Computed values

r2SCAN gives LaMg4In15 (space group P4/mmm) a CIE L* of 94, a colour parameter a* of 0.00, a CIELAB yellow-blue coordinate b* of 1 and a C* value in CIELAB color space of 1.
r2SCAN predicts that SrNi4Sb12 (strontium nickel antimonide) (space group Im-3, cubic) has a CIE L* of 80, a colour parameter a* of 0.00, a CIELAB yellow-blue coordinate b* of 1 and a C* value in CIELAB color space of 1.
r2SCAN gives Au3GaSb (space group P21/m) a CIE L* of 83, a colour parameter a* of 0.00, a CIELAB yellow-blue coordinate b* of 3 and a C* value in CIELAB color space of 3.
r2SCAN predicts that SrCaMg2Sn2 intermetallic (space group P3m1, trigonal) has a CIE L* of 81, a colour parameter a* of 0.00, a CIELAB yellow-blue coordinate b* of 3 and a C* value in CIELAB color space of 3.
r2SCAN predicts that Sc2Ru5GeB2 (space group P4/mbm, tetragonal) has a CIE L* of 69, a colour parameter a* of 6, a CIELAB yellow-blue coordinate b* of -5 and a C* value in CIELAB color space of 7.
r2SCAN predicts that Zr2Au2In (space group P4/mbm) has a CIE L* of 78, a colour parameter a* of -1, a CIELAB yellow-blue coordinate b* of 1 and a C* value in CIELAB color space of 1.
r2SCAN gives Ba2Zn4Ge3Si (space group P-4m2) a CIE L* of 76, a colour parameter a* of -2, a CIELAB yellow-blue coordinate b* of -5 and a C* value in CIELAB color space of 5.
r2SCAN predicts that Y3RuZn8 intermetallic (space group R3m, rhombohedral) has a CIE L* of 78, a colour parameter a* of -1, a CIELAB yellow-blue coordinate b* of 3 and a C* value in CIELAB color space of 3.
r2SCAN predicts that LaRhGe3 (lanthanum rhodium germanide) (space group I4mm, tetragonal) has a CIE L* of 78, a colour parameter a* of 1, a CIELAB yellow-blue coordinate b* of 2 and a C* value in CIELAB color space of 2.
r2SCAN gives RuZn13 intermetallic (space group C2/m, monoclinic) a CIE L* of 82, a colour parameter a* of 1, a CIELAB yellow-blue coordinate b* of -3 and a C* value in CIELAB color space of 3.
r2SCAN predicts that Sr2MgAg4In3 intermetallic (space group P-4m2, tetragonal) has a CIE L* of 88, a colour parameter a* of -2, a CIELAB yellow-blue coordinate b* of 12 and a C* value in CIELAB color space of 13.
r2SCAN+rVV10 predicts that EuGdSe2 (europium gadolinium selenide) (space group R-3m, rhombohedral) has a CIE L* of 51, a colour parameter a* of 19, a CIELAB yellow-blue coordinate b* of 21 and a C* value in CIELAB color space of 29.